crystal; space group; system; theory; remark; energy of substitution [eV]
ZnCdO2; P3m1, trigonal; Al substituting for Zn (site 2 of 2), 1 of 8 replaced; MACE-MPA-0+D3(BJ) (machine-learned potential); -; -3.35
IrO2; P42/mnm, tetragonal; Si substituting for Ir, 1 of 8 replaced; PET-OMAD-S (machine-learned potential); -; -4.74
In6P5Sb; Pm, monoclinic; Pb substituting for In (site 6 of 6), 1 of 12 replaced; TPSS; doubtful: it includes the strain energy of another functional's geometry; 1.30
CdMgS2; P3m1, trigonal; Se substituting for S (next to 1 Cd and 3 Mg), 1 of 18 replaced; r2SCAN meta-GGA; -; 0.29